Simulation summary

Formula  System  Functional  Remark  Result
non-crystalline InGaZnO₄  O atom (neighbours Zn at 1.94 Å (which has 4 O), In at 2.07 Å (6 O), In at 2.18 Å (6 O), In at 2.34 Å (6 O); 3.59 Å from the defect) at an O vacancy (charge +2; the missing O was bonded to 2 Ga and 1 Zn; nearest metals Zn at 1.9 Å, Ga at 2.1 Å, Ga at 2.7 Å, In at 3.6 Å and Ga at 3.8 Å)  DFT-r2SCAN  such values missed their lab check; a learned potential made the glass; includes a lasting rearrangement of the glass  ¹⁷O NMR quadrupolar coupling parameter C_Q -2.42 MHz; asymmetry ηQ of the quadrupole coupling tensor 0.31
amorphous phase of In-Ga-Zn-O with 1:1:2 cation stoichiometry  O atom (bonded to 1 In, 1 Ga and 2 Zn at 1.88 to 2.26 Å), defect-free, quenched sample 6  HSE06 on r2SCAN geometries  such values missed their lab check; a learned potential made the glass  ¹⁷O NMR quadrupolar coupling parameter C_Q 2.70 MHz
amorphous phase of In-Ga-Zn-O with 1:3:2 cation stoichiometry  O atom (bonded to 2 In, 1 Ga and 1 Zn at 1.91 to 2.25 Å), defect-free, quenched sample 5  r2SCAN with semicore states  such values missed their lab check; a learned potential made the glass  ¹⁷O NMR quadrupolar coupling parameter C_Q -2.82 MHz
amorphous ternary oxide containing gallium and zinc in a mole ratio of 1 to 1  O atom (bonded to 1 Ga and 2 Zn at 1.80 to 1.93 Å) (the higher in coupling of 2 such), defect-free, quenched sample 1  LAK on r2SCAN geometries  such values missed their lab check; a learned potential made the glass  ¹⁷O NMR quadrupolar coupling parameter C_Q 5.29 MHz